DFT results

Formula; Space group; Case; Functional; Result
WMo₂Cr; F4̄3m, no. 216; -2.25% biaxial strain in the (001) plane; r2SCAN; "energy relative to the unstrained cell 28.22 meV/atom; mean in-plane stress, positive in tension -13.98 GPa"
TeSeO₆; R3̄, no. 148; +2.4% uniaxial strain along [0001]; r2SCAN+D3(BJ)-ATM; "energy relative to the unstrained cell 4.933 meV/atom; uniaxial stress, positive in tension 6.464 GPa"
TaAu; P4/nmm, no. 129; +2.4% uniaxial strain along [100]; EAM (force field); "energy relative to the unstrained cell 2.822 meV/atom; uniaxial stress, positive in tension 1.877 GPa"
Cu₂ZnGeTe₃S; Cm, no. 8; +2.4% uniaxial strain along [010]; r2SCAN+rVV10; "energy relative to the unstrained cell 3.374 meV/atom; uniaxial stress, positive in tension 1.826 GPa"
HfPtS₄; P3̄m1, no. 164; +2% biaxial strain in the (0001) plane; rVV10; "energy relative to the unstrained cell 9.085 meV/atom; mean in-plane stress, positive in tension 3.420 GPa"
In₂BiSbS₂; Cm, no. 8; -1% uniaxial strain along [010]; SevenNet-0+D3(BJ) (machine-learned potential); "energy relative to the unstrained cell 0.151 meV/atom; uniaxial stress, positive in tension -0.184 GPa"
Ba2Au; P-3m1; +3% shear strain between [11-20] and [0001]; PET-OMat-S (machine-learned potential); "energy relative to the unstrained cell -1.314 meV/atom; shear stress -0.026 GPa"
CdSn3O4; Amm2; +2% biaxial strain in the (001) plane, other dimensions held; HSE06+D3(BJ); "energy relative to the unstrained cell 7.001 meV/atom; mean in-plane stress, positive in tension 3.232 GPa"
tetragonal WO3; P4/ncc; +2% biaxial strain in the (001) plane; r2SCAN; energy relative to the unstrained cell 5.421 meV/atom
KInO₂; P6₃/mmc, no. 194; +2% biaxial strain in the (11-20) plane; LDA; "energy relative to the unstrained cell 6.885 meV/atom; mean in-plane stress, positive in tension 3.852 GPa"
Hf₂TiS₆; P3̄m1, no. 164; +2% biaxial strain in the (0001) plane; MACE-MPA-0+D3(BJ) (machine-learned potential); "energy relative to the unstrained cell 8.588 meV/atom; mean in-plane stress, positive in tension 3.198 GPa"
half-Heusler ZrIrSb; -; -3.6% biaxial strain in the (001) plane; PBEsol; "energy relative to the unstrained cell 48.09 meV/atom; mean in-plane stress, positive in tension -10.43 GPa"
wurtzite ZnSe; P63mc; -0.5% uniaxial strain along [11-20]; PBEsol+U; "energy relative to the unstrained cell 0.136 meV/atom; uniaxial stress, positive in tension -0.387 GPa"
TiAgB; Cmcm, no. 63; +1.2% biaxial strain in the (100) plane; MACE-MPA-0 (machine-learned potential); "energy relative to the unstrained cell 2.496 meV/atom; mean in-plane stress, positive in tension 2.561 GPa"
In₄Se₃S; R3m, no. 160; +1% uniaxial strain along [11-20]; rVV10; "energy relative to the unstrained cell 0.462 meV/atom; uniaxial stress, positive in tension 0.490 GPa"
NiAu3; P4/mmm; -4.5% biaxial strain in the (001) plane, other dimensions held; EAM (force field); "energy relative to the unstrained cell 74.42 meV/atom; mean in-plane stress, positive in tension -19.15 GPa"
ZrTiPt₂Si₂; P4̄m2, no. 115; -2.4% biaxial strain in the (100) plane, other dimensions held; MS1; "energy relative to the unstrained cell 27.59 meV/atom; mean in-plane stress, positive in tension -10.90 GPa"
AgHg₂GaTe₄; I4̄2m, no. 121; -2.4% biaxial strain in the (001) plane; r2SCAN+D3(BJ)-ATM+SOC; "energy relative to the unstrained cell 5.122 meV/atom; mean in-plane stress, positive in tension -1.086 GPa"
InAl₂BN₄; P4̄2m, no. 111; +3.6% uniaxial strain along [001], other dimensions held; PBEsol; "energy relative to the unstrained cell 12.16 meV/atom; uniaxial stress, positive in tension 10.73 GPa"
InGaAl₃N₅; R3m, no. 160; -1.5% biaxial strain in the (0001) plane; PBEsol; "energy relative to the unstrained cell 7.024 meV/atom; mean in-plane stress, positive in tension -6.459 GPa"
GaAlB₂N₄; R3m, no. 160; -1% biaxial strain in the (0001) plane; r2SCAN; "energy relative to the unstrained cell 3.348 meV/atom; mean in-plane stress, positive in tension -6.010 GPa"
BaSr₂CaO₄; Cmmm, no. 65; -2.4% biaxial strain in the (001) plane; PET-OMat-S (machine-learned potential); "energy relative to the unstrained cell 11.48 meV/atom; mean in-plane stress, positive in tension -4.374 GPa"
CuGa₂AsS₂; I4̄m2, no. 119; +1% uniaxial strain along [100]; r2SCAN; "energy relative to the unstrained cell 0.652 meV/atom; uniaxial stress, positive in tension 1.085 GPa"
InGa2Al3Sb6; P3m1; -2% biaxial strain in the (11-20) plane; PET-MAD-S 1.6+D3(BJ) (machine-learned potential); "energy relative to the unstrained cell 7.713 meV/atom; mean in-plane stress, positive in tension -2.126 GPa"
Cs₂SrCdCl₆; Fm3̄m, no. 225; -0.8% biaxial strain in the (110) plane; PET-OMAD-S (machine-learned potential); "energy relative to the unstrained cell 0.570 meV/atom; mean in-plane stress, positive in tension -0.366 GPa"
Hg2Zn3S2Te3; R3m; +1% biaxial strain in the (10-10) plane; PBEsol; "energy relative to the unstrained cell 1.276 meV/atom; mean in-plane stress, positive in tension 0.796 GPa"
CdAs₂; I4₁22, no. 98; -1.6% uniaxial strain along [110]; PET-OMat-S (machine-learned potential); "energy relative to the unstrained cell 0.976 meV/atom; uniaxial stress, positive in tension -0.735 GPa"
SrAl2C2; P-3m1; -1% biaxial strain in the (0001) plane; PBEsol; "energy relative to the unstrained cell 2.854 meV/atom; mean in-plane stress, positive in tension -3.185 GPa"
InAlP₂; P3m1, no. 156; +3% biaxial strain in the (0001) plane, other dimensions held; PET-MAD-S 1.6+D3(BJ) (machine-learned potential); "energy relative to the unstrained cell 21.76 meV/atom; mean in-plane stress, positive in tension 4.835 GPa"
B₃As₂Sb; P3m1, no. 156; -2.25% biaxial strain in the (10-10) plane; PBEsol; "energy relative to the unstrained cell 15.96 meV/atom; mean in-plane stress, positive in tension -7.692 GPa"
MgBe₅S₂Te₄; P3m1, no. 156; -3% uniaxial strain along [0001]; r2SCAN+SOC; "energy relative to the unstrained cell 8.136 meV/atom; uniaxial stress, positive in tension -4.065 GPa"
anti-ThCr2Si2-type La₂BiO₂; -; -1.6% biaxial strain in the (001) plane; SevenNet-l3i5 (machine-learned potential); "energy relative to the unstrained cell 4.028 meV/atom; mean in-plane stress, positive in tension -1.687 GPa"